1. a free-standing (001) film of 4 cation layers cut from tetragonal (P42/nmc) HfO2, indexed on a 3.6 × 3.6 × 5.2 Å cell, with 2 × (O replaced by 2 F) on each face per 25 Å² cell: LDA on r2SCAN+rVV10 geometries (remark: not checked against measurements; the film left that phase as it relaxed, and what it became depends on the search) ΔE vs. bulk m-phase (P21/c) and free HF and H2O at 0 K -502.5 meV per cation